First-principles data

Q: What does RPBE//rev-vdW-DF2 give for surface decomposition of CH3CH2CH2CH2* to CH3CH2CH2CH* + H* on the Al termination of RuAl(100) (remark: not checked against measurements)?
A: The reaction energy (each species adsorbed separately) is 0.75 eV.

Task: estimate the RPBE//rev-vdW-DF2 result for the elementary step Mo(CO)2(NO)* + * → Mo(CO)(NO)* + CO* on Mo(111) (remark: further bonds break past the saddle; the top lies below the separated reactants or products).
Answer: activation barrier from the adsorbed reactant -0.05 eV

Q: What does HISS give for Pt_i in 4H-carborundum (total spin moment of 0 μB in the +2 charge state and 1 μB in the +1 charge state) (remark: such barriers missed their lab check, and real ones can be far lower)?
A: The Marcus capture barrier (hole capture at charge +1) is 0.04 eV.

Task: estimate the DD-RSH-CAM result for Nb on Y's site in cubic Y2O3 (space group Ia-3) (on the 8a site with 6 O neighbours at a mean 2.28 Å) (remark: this charge state isn't settled).
Answer: distance from the Nb atom to its nearest neighbour, O (charge -1) 2.34 Å, displacement of the Nb atom from the lattice site (charge -1) 0.00 Å, distance from the Nb atom to its nearest neighbour, O (charge -2) 2.24 Å and displacement of the Nb atom from the lattice site (charge -2) 0.09 Å